{"formula": "hafnium iron arsenide HfFe4As2", "sg": "No. 136", "xc": "r2SCAN meta-GGA", "plasma frequency ωp [eV]": 2.77, "Fermi-surface rms average of vF [×10⁵ m/s]": 2.63, "product of resistivity and mean free path [×10⁻¹⁶ Ω m²]": 20.0, "lowest free-carrier plasma energy [eV]": 2.40, "ωp,max [eV]": 3.40, "resistivity scaling figure of merit ρλ for the best axis [×10⁻¹⁶ Ω m²]": 14.9}
{"formula": "HfW2Fe9 intermetallic", "sg": "No. 166", "xc": "r2SCAN meta-GGA", "plasma frequency ωp [eV]": 2.73, "Fermi-surface rms average of vF [×10⁵ m/s]": 2.60, "product of resistivity and mean free path [×10⁻¹⁶ Ω m²]": 18.6, "lowest free-carrier plasma energy [eV]": 2.69, "ωp,max [eV]": 2.75, "resistivity scaling figure of merit ρλ for the best axis [×10⁻¹⁶ Ω m²]": 17.9}
{"formula": "Ti2RhZn intermetallic", "sg": "No. 123", "xc": "r2SCAN meta-GGA", "plasma frequency ωp [eV]": 4.35, "Fermi-surface rms average of vF [×10⁵ m/s]": 3.81, "product of resistivity and mean free path [×10⁻¹⁶ Ω m²]": 10.5, "lowest free-carrier plasma energy [eV]": 3.92, "ωp,max [eV]": 5.09, "resistivity scaling figure of merit ρλ for the best axis [×10⁻¹⁶ Ω m²]": 8.07}
{"formula": "lanthanum zinc indium selenide La2ZnInSe5", "sg": "No. 36", "xc": "r2SCAN+rVV10", "plasma frequency ωp [eV]": 1.85, "Fermi-surface rms average of vF [×10⁵ m/s]": 2.98, "product of resistivity and mean free path [×10⁻¹⁶ Ω m²]": 45.3, "lowest free-carrier plasma energy [eV]": 1.65, "ωp,max [eV]": 2.11, "resistivity scaling figure of merit ρλ for the best axis [×10⁻¹⁶ Ω m²]": 37.0}